Q: What does r2SCAN give for a Zn atom (neighbours O at 1.91, 2.10, 2.13, 2.16 and 2.18 Å; nearest metal Ga at 2.81 Å; 2.59 Å from the defect) at interstitial H (charge 0; as H on metal; nearest metals Zn at 2.0 Å, Ga at 2.3 Å, Ga at 2.5 Å, Zn at 2.6 Å and Zn at 2.7 Å) in amorphous-phase InGaZnO4 (remark: a learned potential made the glass; the structure isn't a minimum in HSE06; this form is never the stable one in HSE06)?
A: The s-like net spin within the atom's PAW radius is -0.002 electrons, the p-orbital spin population in the atom's PAW sphere is -0.002 electrons and the d contribution to the atomic spin moment inside the PAW sphere is 0.003 electrons.

Q: What does ωB97M-V/SMD//B3LYP-D4 give for the third intermediate in the aqueous cleavage of the Si-O bond of SiF-O at a corner of the cage Si4O6, whose other corners bear H (a cluster model of SiO2) by acid hydrolysis with H3O⁺ (3 further explicit waters, etchant at 1 mol/L, associative path; at this point: adduct)?
A: The Wiberg index of the scissile Si–O bond to the leaving group is 0.39, the IAO partial charge of the central Si is 1.89 e and the IAO charge q(O) of the leaving atom is -0.83 e.

Q: What does transition-state theory on optB88-vdW//r2SCAN+rVV10 give for the reaction benzotriazole → C6H4N3* + H* (by C-H scission) on bare Cu(111) surface (0.88 nm² surface unit cell, gas-phase pressure of 10 Pa) (remark: r2SCAN+rVV10 missed its lab check on sticking probabilities; with estimated vibrations)?
A: The log10 of the forward rate constant from the adsorbed state (s⁻¹) at 250 °C is 2.7.

Task: estimate the scalar-relativistic PBE0 result for an isolated Mg⁰–Tl⁰ atom pair (lowest electronic state found, relative to the separated-atom limit) (remark: not checked against measurements; lacks spin-orbit coupling, which matters here).
Answer: interatomic potential at 2.6 Å -0.175 eV and interatomic potential at 2.8 Å -0.360 eV